DFT results

| crystal | case | functional | Mo–F distance in the transition state, breaking bond [Å] | ν$_{imag}$ of the transition state (magnitude, slab frozen) [cm⁻¹] | q$_{ads}$(TS), net Bader charge [e] | ΔZPE‡ (forward) [eV] |
|---|---|---|---|---|---|---|
| elementary step MoF$_{5}$* → MoF$_{4}$* + F* on Si-covered Mo(110) with 10.7 preadsorbed Si atoms per nm² | supercell area of 1.12 nm² | rev-vdW-DF2 | 3.23 | 26 | -1.57 | 0.00 |